{"compound": "Si₄C₃Ge", "space_group": "No. 6", "system": "biaxially strained by +2% in the (001) plane", "method": "RPBE", "electronic DOS in a window of about ±0.2 eV centered on the Fermi energy [states/eV per atom]": 0.117}
{"compound": "Al₂Th₃", "space_group": "No. 127", "system": "biaxially strained by +1.5% in the (001) plane", "method": "DFT-r2SCAN", "electronic DOS in a window of about ±0.2 eV centered on the Fermi energy [states/eV per atom]": 1.109, "elastic strain energy [meV atom⁻¹]": 4.243, "mean in-plane normal stress in the tension-positive convention [GPa]": 1.699}
{"compound": "Tl₂Cs₂Br₃Cl₃", "space_group": "No. 42", "system": "uniaxial [010] strain of -1.6%", "method": "MACE-MPA-0 (machine-learned potential)", "cell volume per atom [Å^3/atom]": 39}
{"compound": "SiGe", "space_group": "No. 51", "method": "PET-OMAD-S (machine-learned potential)", "E_form [eV atom⁻¹]": 0.0}